{"formula": "gas-phase ligand exchange Ru(CH3)Cp(CO)2 + AlH3 → RuH(CH3)(CO)2 + AlH2Cp", "xc": "PW6B95-D3(BJ)//ωB97X-D3(BJ)", "remark": "not checked against measurements", "298 K reaction enthalpy [kJ/mol]": 135.2}
{"formula": "unsaturated bond on a Ga atom bonded to three N atoms, close to the interface of Si3N4 on the polar faces of GaN", "case": "0.6 Å into the GaN from interface 1, the Ga face, (0001), of GaN against Si3N4, total charge 0, reaction: Ga• + H2O → Ga-OH + H", "xc": "DFT-r2SCAN", "remark": "one path at one site in one model; the bonds that change differ from those named; the released atom ends up bonded, not free; not checked against measurements", "relative energy of the transition state (zero: separated neutral dangling bond and H2O gas molecule) [eV]": 0.63}
{"formula": "gas-phase dissociative electron attachment e⁻ + Ir(EtCp)(CO) → Ir(EtCp)⁻ + CO", "xc": "PBE0-D3(BJ)//ωB97X-D3(BJ)", "remark": "not checked against measurements; a ground state's spin is unsure", "thermochemical threshold at 0 K [eV]": 2.07}
{"formula": "a-InGaZnO4 (cooling rate 3 K/ps)", "case": "O atom (bonded to 1 In and 2 Ga at 1.84 to 2.15 Å), defect-free, quenched sample 2", "xc": "HSE06 on r²SCAN geometries", "remark": "such values missed their lab check; a learned potential made the glass", "¹⁷O C_Q [MHz]": 5.31}
{"formula": "indium phosphide", "case": "Si_{In} center, charge +1, no free-carrier scattering, 1e20 defects/cm³", "xc": "HSE06 (partly with r²SCAN force constants) + T-matrix and Boltzmann transport", "remark": "the same calculation in r2SCAN missed its lab check on dopants that give free carriers", "κ_lat at 300 K with the defects modeled as pure mass disorder [W m-1 K-1]": 39.4}
{"formula": "Ir_5 cluster adsorbed on Rh(111)", "case": "lowest form found, unreacted with the surface", "xc": "RPBE", "remark": "the same calculation in r2SCAN+rVV10 missed its lab check", "cluster binding energy per atom vs. separated adatoms on the surface (positive = bound) [eV]": 0.94, "single-atom removal energy, referenced to an isolated adatom on the surface [eV]": 1.45, "energy per atom above the bulk-metal reference [eV]": 1.15, "E_b/n relative to isolated gas-phase atoms (positive = bound) [eV]": 5.38, "fragmentation energy into adsorbed clusters of 3 and 2 atoms [eV]": 1.67}
{"formula": "zinc-blende InAs", "sg": "F-43m", "case": "Zn on In's site, charge -1, no free-carrier scattering, 1e20 defects/cm³", "xc": "PBEsol (partly with r²SCAN force constants) + T-matrix and Boltzmann transport", "remark": "the same calculation in r2SCAN missed its lab check on dopants that give free carriers; the defect's scattering is probably a little low; the change in the bonds probably reaches beyond the atoms calculated; the host's gap nearly or wholly closes in this functional", "mean phonon-defect scattering rate τ⁻¹ at 0.5 THz from the force-constant perturbation V_K alone [ns⁻¹]": 0.013, "mean phonon-defect scattering rate τ⁻¹ at 1 THz from the force-constant perturbation V_K alone [ns⁻¹]": 0.49, "mean phonon-defect scattering rate τ⁻¹ at 1.5 THz from the force-constant perturbation V_K alone [ns⁻¹]": 12, "mean phonon-defect scattering rate τ⁻¹ at 2 THz from the force-constant perturbation V_K alone [ns⁻¹]": 6.0}
{"formula": "freestanding (101)-oriented tetragonal HfO2 (P42/nmc) thin film with a thickness of 5 cation layers", "case": "indexed on a 3.6 × 3.6 × 5.2 Å cell, with 1 × (O added as a peroxide) on each face per 45 Å² cell", "xc": "r²SCAN+rVV10", "remark": "not checked against measurements; the k-mesh can miss a band edge", "ionisation energy (mean of both faces) [eV]": 6.89, "EA (average of both surfaces) [eV]": 3.14, "calculated electronic band gap (counting any surface states) [eV]": 3.75}
{"formula": "gaseous CHF3", "xc": "PBE0-D3(BJ)", "dipole moment of the molecule, μ [D]": 1.58, "E_HOMO [eV]": -11.39, "calculated H-L gap [eV]": 11.34, "E_ZPE [kJ/mol]": 66.6, "absolute entropy at 298 K (standard state) [J/(mol K)]": 260, "harmonic wavenumber of the strongest infrared band [cm^-1]": 1173}
{"formula": "the reaction Ru(acac)3(g) + 15 SiHCl3(g) → RuSi(s) + 15/2 SiCl4(g) + 13/2 SiCl2(g) + 15/2 C2H2(g) + 7/2 H2(g) + 2 HCl(g) + 6 H2O(g)", "case": "acac: acetylacetonate", "xc": "RPBE//rev-vdW-DF2", "remark": "this method missed its lab check, putting depositions too far uphill", "electronic energy of reaction [eV]": 23.79, "ΔG_rxn (200 °C, each gas at 1 bar) [eV]": 10.62, "ΔG_rxn (300 °C, each gas at 1 bar) [eV]": 8.10, "ΔG_rxn (400 °C, each gas at 1 bar) [eV]": 5.58}
{"formula": "pair of neutral Na and Te atoms in vacuum", "case": "lowest electronic state found, relative to the separate atoms", "xc": "scalar-relativistic MP2", "remark": "not checked against measurements; the basis may hold a barely bound electron too tightly", "interaction energy at a separation of 0.2 Å [eV]": 10211.4, "interaction energy at a separation of 0.4 Å [eV]": 2076.1}
{"formula": "(3-aminopropyl)triethoxysilane adsorbed on amorphous SiO2 with 4.1 OH per nm²", "case": "coverage 0.69 per nm², intact", "xc": "rev-vdW-DF2//r²SCAN+rVV10", "remark": "the same calculation in r2SCAN+rVV10 missed its lab check; one small patch, and a learned potential made the glass; the surface is metastable, as it has a lower form", "E_ads (negative for stable adsorption) [eV]": -1.73}